Task: estimate the DFT-r2SCAN result for Sb substituted for Si at the coincidence interface of tetragonal MoSi2(110) and the N-terminated wurtzite AlN(000-1) surface (1 solute per 0.71 nm², 4:9 surface unit cell match, twist angle 0.1°, AlN strain -2.8% and -3.1%) (remark: not checked against measurements; an idealized interface, with no sites tried inside the AlN; may depend strongly on the coverage; the conductor would break within itself first; the fracture surfaces are metastable).
Answer: energy to move a solute from a substitutional site in bulk MoSi2 to the MoSi2 fracture surface (negative if bound) -3.20 eV